DFT results

Compound & Case & Method & Remark & Result \\
\hline
unsupported (010) nanosheet comprising 5 cationic layers of orthorhombic Pca21-Hf0.5Zr0.5O2 & polar axis c, Hf and Zr in alternate planes, bare & r2SCAN+rVV10 & not checked against measurements; the k-mesh can miss a band edge & E_vac − E_VBM at the surface with the higher E_vac 7.46 eV; surface ionization potential on the side where the vacuum level lies lower 7.15 eV; E_EA on the high-vacuum-level side of the film 3.53 eV; electron affinity χ at the face with the lower vacuum level 3.22 eV; calculated E_gap (counting any surface states) 3.92 eV \\
unsupported (111) nanosheet comprising 5 cationic layers of orthorhombic Pca21-ZrO2 & polar axis c, with 1 × (F⁻ added on the positive face and H⁺ added on the negative face) per 46 Å² cell & r2SCAN+rVV10 & the same calculation in HSE06 missed its lab check; sensitive to the arrangement of H; the k-mesh can miss a band edge & bulk-referenced ionization potential of the positively polarized surface 7.59 eV; E_vac − E_VBM(bulk) at the negative polar surface 6.46 eV \\
freestanding (-101)-oriented monoclinic HfO2 (P21/c) thin film with a thickness of 5 cation layers & bare & r2SCAN+rVV10 & not checked against measurements; the k-mesh can miss a band edge & ionisation energy (mean of both faces) 6.86 eV; electron affinity χ (two-surface average) 2.38 eV; calculated E_gap (counting any surface states) 4.48 eV \\
C2/m β-Ga2O3 as a free-standing (001) film of 8 cation layers & indexed on a 12.2 × 3.0 × 5.8 Å cell, bare & one-shot HSE06 on r2SCAN+rVV10 orbitals and geometries & not checked against measurements; the k-mesh can miss a band edge & ionisation energy (mean of both faces) 9.26 eV; electron affinity χ (two-surface average) 6.27 eV; calculated E_gap (counting any surface states) 2.99 eV \\
freestanding (110)-oriented rutile TiO2 (P42/mnm) film 4 cation layers thick & at +2% biaxial strain, bare & r2SCAN+rVV10 & not checked against measurements; the k-mesh can miss a band edge & ionisation energy (mean of both faces) 7.59 eV; electron affinity χ (two-surface average) 4.96 eV; calculated E_gap (counting any surface states) 2.63 eV \\